formula, space group, functional, remark, highest-frequency Γ mode without LO–TO splitting [1/cm]
monoclinic F₂FeO₄PSr, P2₁/c, r2SCAN+U, without LO-TO splitting, 1152
tetragonal AsBaFMg, P4/nmm, DFT-r2SCAN, without LO-TO splitting, 321
hexagonal silver iodide, P6₃mc, r2SCAN+rVV10, without LO-TO splitting, 135
tetragonal Fe₂OTe₃Zn₂, P4̄m2, DFT-r2SCAN, without LO-TO splitting, 324
KMgSb, P4/nmm, r2SCAN+rVV10, without LO-TO splitting, 271
trigonal Ga₂Mg₂S₃Te₂, P3̄m1, r2SCAN+rVV10, without LO-TO splitting, 445
hexagonal lithium holmium germanide LiHoGe, P6̄2m, DFT-r2SCAN, without LO-TO splitting, 399
Hg2Cd2ZnSe5, I-4m2, r2SCAN+rVV10, without LO-TO splitting, 207